Simulation summary

With rev-vdW-DF2, we obtain for the reaction Ir(C2H4)2(Cp)* → Ir(C2H4)(Cp)* + C2H4* on Ir(111) precovered with 3.7 NH per nm² (cell cross-section 1.61 nm^2) (remark: the layer has a lower arrangement that the search missed; the search may have missed a lower arrangement of the layer; a lower path, on which other bonds change too, may exist; DFT didn't follow the whole path) an Ir-C bond length in the transition state (breaking bond) of 3.10 Å, a modulus of the imaginary harmonic frequency of the transition structure on a rigid slab of 33 cm-1, a net Bader charge on the adsorbate in the activated complex of -0.04 e and a ZPE correction to the forward barrier of -0.08 eV.